First-principles data

formula & symmetry & case & theory & VBM depth below vacuum [eV] \\
\hline
pyrite-type MgSe$_{2}$ & - & (1 0 0) facet & r²SCAN & 5.67 \\
2H-NaTaS$_{2}$ & - & (0001) facet & r²SCAN & 2.06 \\
SrB2C2 & I4/mcm & (101) surface & r²SCAN & 3.67 \\
Cs2PdSi5S12 & I4/mcm & (100) surface & r²SCAN & 5.26 \\
copper metavanadate (CuV$_{2}$O$_{6}$) & Cmmm, no. 65 & (1 0 $\bar{1}$) facet & r²SCAN & 7.36 \\
Ba$_{7}$Sr$_{6}$Hg(O$_{2}$)$_{14}$ & P$\bar{1}$, no. 2 & (0 3 2) facet & r²SCAN & 4.45 \\
ScInSe$_{3}$ & Cmc2$_{1}$, no. 36 & (0 1 0) facet & r²SCAN+rVV10 & 6.51 \\
GaAl$_{2}$BO$_{6}$ & Pnma, no. 62 & (1 0 1) facet & r²SCAN & 7.22 \\
Sc2CS & P63/mmc & (10-10) surface & r²SCAN & 4.52 \\
BSCl & P$\bar{3}$m1, no. 164 & (0001) facet & r²SCAN+D4 & 6.01 \\
Sr$_{23}$SiO$_{24}$ & Amm2, no. 38 & (1 1 0) facet & r²SCAN & 2.80 \\
Ag$_{3}$SbO$_{4}$ & P4$_{1}$22, no. 91 & (1 1 0) facet & r²SCAN & 5.71 \\
cubic perovskite strontium germanate & - & (2 1 1) facet & r²SCAN & 6.52 \\
Pb$_{2}$TiOF$_{6}$ & C2/m, no. 12 & (1 1 1) facet & r²SCAN & 7.01 \\
zinc zirconate (ZnZrO$_{3}$) & R$\bar{3}$, no. 148 & (0001) facet & r²SCAN & 6.72 \\
KSc3O5 & P21/m & (100) surface & r²SCAN+rVV10 & 5.11 \\
MgIn2SnN4 & I-4 & (100) surface & r²SCAN+rVV10 & 4.38 \\
Ac$_{3}$AsSe$_{3}$ & R3c, no. 161 & (11$\bar{2}$0) facet & r²SCAN & 4.62 \\
CdZnGaAlSbAsS2 & P21 & (100) surface & r²SCAN & 5.26 \\
sodium dimolybdate (Na$_{2}$Mo$_{2}$O$_{7}$) & C2/m, no. 12 & (1 1 0) facet & r²SCAN & 7.83 \\
YZr$_{2}$O$_{5}$Cl & P2$_{1}$/c, no. 14 & (1 0 0) facet & r²SCAN & 6.82 \\
SiOTe & P2$_{1}$/c, no. 14 & (0 0 1) facet & r²SCAN+rVV10 & 5.32 \\
Ba2GaTaO6 & Fm-3m & (110) surface & r²SCAN & 6.08 \\
Be2GaSi2N5 & P21 & (10-1) surface & r²SCAN & 6.23 \\
CsPb & I4$_{1}$/acd, no. 142 & (1 1 2) facet & r²SCAN+rVV10 & 2.03 \\
zirconium dioxide (ZrO$_{2}$) & Pbcn, no. 60 & (0 1 0) facet & r²SCAN & 7.32 \\
cubic antiperovskite Mg$_{3}$SbN & - & (1 0 0) facet & r²SCAN & 4.82 \\
ordered WTe$_{1.5}$Se$_{0.5}$ & Cmce, no. 64 & (0 0 1) facet & r²SCAN+rVV10 & 4.89 \\
ordered AlAs$_{0.25}$P$_{0.75}$ & P6$_{3}$mc, no. 186 & (10$\bar{1}$0) facet & r²SCAN+rVV10 & 5.77 \\
NaIrS2 & P-3m1 & (0001) surface & r²SCAN & 1.76 \\
Ca$_{5}$Zn$_{3}$Ge$_{4}$O$_{16}$ & P$\bar{1}$, no. 2 & (1 1 2) facet & r²SCAN & 6.24 \\
BaLa$_{2}$ZnO$_{5}$ & I4/mcm, no. 140 & (1 0 2) facet & r²SCAN & 4.06 \\